First-principles data

[DFT (PBEsol)] trigonal SnCdZnTe₃ in P3m1, No. 156: density ρ = 5.385 g/cm³, average distance from each atom to its closest neighbor = 2.776 angstrom, a = 4.442 angstrom, c-axis lattice parameter = 12.26 angstrom, Sn-site bond length averaged over the 4 nearest neighbours = 3.099 angstrom
[DFT (PBEsol)] tetragonal TiAl (titanium monoaluminide) in I4₁/amd, No. 141: a = 3.822 angstrom, c-axis lattice parameter = 8.736 angstrom, density ρ = 3.896 g/cm³, average distance from each atom to its closest neighbor = 2.702 angstrom; vs lab value: TiAl (P4/mmm): density = 3.91 g/cm³